Calculated properties

DD-PBE0 gives a single Cl-for-O substitution in an amorphous oxide with cation composition In:Ga:Zn = 5:1:6 (at an O site originally bonded to Ga at 1.84 Å, In at 2.06 Å, In at 2.16 Å) (remark: a learned potential made the glass; not checked against measurements; one site in one model; a lower form exists) a Fermi level, counted upwards from the conduction band minimum, at which the ion takes two electrons and parts into a neutral O vacancy and a distant ion (charge +1) of -0.25 eV.
r²SCAN predicts that a single Cl-for-O substitution in an amorphous oxide with cation composition In:Ga:Zn = 1:3:2 (at an O site originally bonded to Ga at 1.79 Å, Zn at 1.94 Å, Zn at 2.10 Å, In at 2.41 Å) (remark: a learned potential made the glass; not checked against measurements; one site in one model; includes a lasting rearrangement of the glass) has a Fermi level, counted upwards from the conduction band minimum, at which the ion takes two electrons and parts into a neutral O vacancy and a distant ion (charge +1) of -0.10 eV.